* TbPd2Si2 (I4/mmm): DFT (r2SCAN) electronic density of states at the Fermi level N(EF) 0.42 per eV per atom
* Sc-Hf-Zr compound ScHf₃Zr₆ (C2/m): DFT (r2SCAN) electronic density of states at the Fermi level N(EF) 0.91 per eV per atom
* Sc-Zr-In compound ScZrIn₂ (Cmmm): DFT (r2SCAN) electronic density of states at the Fermi level N(EF) 0.50 per eV per atom
* Sc-Mg-Pd compound ScMg₂Pd₉ (P4/mmm): DFT (r2SCAN) electronic density of states at the Fermi level N(EF) 0.96 per eV per atom
* Mg-Ni compound Mg₂Ni (Fddd): DFT (r2SCAN) electronic density of states at the Fermi level N(EF) 0.42 per eV per atom
* Ba3RuN3 (P63/m): DFT (r2SCAN) electronic density of states at the Fermi level N(EF) 0.15 per eV per atom
* calcium ytterbium antimonide (Ca₃YbSb₃) (Cc): r²SCAN+rVV10 electronic density of states at the Fermi level N(EF) 0.76 per eV per atom
* Cu-Zn-In compound Cu₆Zn₆In (Immm): DFT (r2SCAN) electronic density of states at the Fermi level N(EF) 0.19 per eV per atom
* V-Pt compound VPt (Pmma): DFT (r2SCAN) electronic density of states at the Fermi level N(EF) 0.65 per eV per atom
* Sr-Mg-Ir compound Sr₂MgIr₂ (Immm): DFT (r2SCAN) electronic density of states at the Fermi level N(EF) 0.54 per eV per atom
* Ta-Nb-Mn compound Ta₅NbMn₄ (P4/mmm): DFT (r2SCAN) electronic density of states at the Fermi level N(EF) 0.39 per eV per atom
* RuAgP (P4/nmm): DFT (r2SCAN) electronic density of states at the Fermi level N(EF) 0.17 per eV per atom
* LaCuAlSi2 (I-4m2): DFT (r2SCAN) electronic density of states at the Fermi level N(EF) 0.40 per eV per atom
* V6Cr5Ir (Immm): DFT (r2SCAN) electronic density of states at the Fermi level N(EF) 0.59 per eV per atom
* Ta-Nb-W compound Ta₂NbW (P4/mmm): DFT (r2SCAN) electronic density of states at the Fermi level N(EF) 1.07 per eV per atom
* palladium indium bismuth antimonide (Pd₇InBi₂Sb₂) (C2/m): DFT (r2SCAN) electronic density of states at the Fermi level N(EF) 0.39 per eV per atom
* Ba-Sc-Mg-Pt compound BaScMgPt₂ (I4̄m2): DFT (r2SCAN) electronic density of states at the Fermi level N(EF) 0.44 per eV per atom
* Nb-Zn-Al compound NbZnAl₂ (P4/mmm): DFT (r2SCAN) electronic density of states at the Fermi level N(EF) 0.37 per eV per atom
* PdSe2 (Pa-3): DFT (r2SCAN) electronic density of states at the Fermi level N(EF) 0.60 per eV per atom
* Lu-Tl compound LuTl₃ (Pm3̄m): DFT (r2SCAN) electronic density of states at the Fermi level N(EF) 0.48 per eV per atom
* Sr₂La₄P₃O₂ (I4/mmm): r²SCAN+rVV10 electronic density of states at the Fermi level N(EF) 0.19 per eV per atom
* TaNb2W (P4/mmm): DFT (r2SCAN) electronic density of states at the Fermi level N(EF) 1.08 per eV per atom
* Na-Ba-Pt-Pb compound NaBaPt₂Pb₄ (Amm2): DFT (r2SCAN) electronic density of states at the Fermi level N(EF) 0.33 per eV per atom
* Zr-Co-In compound Zr₂Co₂In (Cmmm): DFT (r2SCAN) electronic density of states at the Fermi level N(EF) 0.51 per eV per atom